a-InGaZnO$_{4}$ at a low density of 5.53 g/cm³, O atom (bonded to 3 Ga at 1.83 to 1.90 Å), quenched sample no. 7, free of defects; HSE06 on r2SCAN geometries (remark: such values missed their lab check; a learned potential made the glass); C_Q (e²qQ/h) of ¹⁷O: 4.55 MHz
gaseous BrCN, name: cyanogen bromide; ωB97M-V without VV10//ωB97X-D3(BJ); permanent dipole moment: 3.33 D; orientationally averaged static electronic polarizability: 5.49 Å^3
LaAuIn [P-62m], r2SCAN structure; r2SCAN with spin–orbit coupling; (ρ₀λ)_a, constant mean free path: 47.0 ×10⁻¹⁶ Ω m²; ρ₀λ product along c (constant mean free path approximation): 16.3 ×10⁻¹⁶ Ω m²; ρ×λ figure of merit (constant mean free path, from the isotropic average of the conductivity tensor): 28.9 ×10⁻¹⁶ Ω m²
third transition state in the aqueous cleavage of the Si-Si bond of SiH2-SiH2 in the ring SiH2(SiH2)5 (a cluster model of amorphous silicon) by water, 3 further explicit waters, in pure water, associative path; at this point: 2 H transfers; B3LYP-D4/C-PCM; Si-Si bond distance (bond to the leaving group): 3.960 Å; imaginary frequency magnitude: 952 cm-1
α-cristobalite SiO2(101) with 4.9 single silanols per nm², C atom (in C9H17N2Zr; bonded to 3 H and N; one of 4 alike) of the adsorbed product of the step O-H* + ZrCp(NMe2)3 → O-Zr(C5H5)(NMe2)2* + HNMe2, coverage 0.61 per nm²; r2SCAN ΔSCF on r2SCAN+rVV10 geometries (remark: its lab check passed, but had no case like this; the product may have lower forms); C 1s binding energy (referenced to the vacuum level of the adsorbate-free surface, calibrated to one measured line): 291.19 eV
monoclinic (P21/c) Hf0.5Zr0.5O2 with Si on 6.25% of the cation sites, clamped to the polar phase's (111) plane at +2% biaxial strain, in its own lowest orientation, one quasi-random Hf15Zr15Si2O64 cell; r2SCAN+rVV10; effective coordination number (ECN) of Si: 4.8; average bond distance of Si to its bonded neighbors: 1.758 Å; effective coordination number (ECN) of Hf: 6.6; average bond distance of Hf to its bonded neighbors: 2.125 Å; effective coordination number (ECN) of Zr: 6.6; average bond distance of Zr to its bonded neighbors: 2.132 Å
bare Si(001) slab with the (2×1) reconstruction, band of the Ge-B stretch of BH2 bonded to two Ge (mixed with the skeletal bend at GeH bonded to B, Ge and two Si; the higher in wavenumber of 2 such; one mode per cell) at the reacting site after the step BH3(g) → BH2* + H* (at the two atoms of one dimer (bare Ge and bare Ge)), in-plane cell area of 2.4 nm²; rev-vdW-DF2 (remark: not checked against measurements; the product may have lower forms); per-cell infrared absorption intensity for light polarized normal to the surface: 0.1 km/mol
a-Si$_{3}$N$_{4}$ slab terminated by NH$_{2}$ (4.3 nm⁻²) and NH (4.3 nm⁻²), reaction N-H* + MoCl5 → N-MoCl4* + HCl at a full inhibitor layer of 2,2,6,6-tetramethyl-3,5-heptanedione (enol) (bound by Hthd + NH2* → C11H19O2* + NH3; 1.7 per nm²), 1.16 nm² periodic slab, gas held at 10 Pa; transition-state theory on rev-vdW-DF2//r2SCAN+rVV10 (remark: not checked against measurements; a higher saddle may lie on the way; from a constrained structure, not a true saddle; its edge-sharing tetrahedra may be unusually reactive; one patch of a glass that a learned potential made; the by-product is still bonded; the slab has a lower form; with estimated vibrations); lg(k$_{rev}$/s⁻¹), T = 400 °C: 11.2
gaseous AlF2(NH2)⁻, doublet, anion of: amidodifluoroaluminium; ωB97X-D3(BJ); vibrational zero-point energy: 0.792 eV; lowest harmonic wavenumber ν̃_min: 88 cm-1; highest ν$_{harm}$: 3628 cm-1
gaseous TiCpMe2⁻, triplet, anion of: (cyclopentadienyl)dimethyltitanium; PBE0-D3(BJ)//ωB97X-D3(BJ) (remark: the singlet is spin-contaminated, so the true gap is probably about twice this); singlet energy relative to the triplet (without ZPE): 0.26 eV
cleavage of Al(CH$_{3}$)Cl* into AlCl* and CH$_{3}$* on γ-TiAl(110) terminated by Al; RPBE//rev-vdW-DF2 (remark: this method puts whole depositions too far uphill); Δ$_{r}$E for separately adsorbed species: 0.30 eV
the gas-phase dissociation TiCl3(OtBu) → TiCl2(OtBu) + Cl; r2SCAN-D4//ωB97X-D3(BJ) (remark: not checked against measurements); bond dissociation energy (BDE) at 0 K: 4.32 eV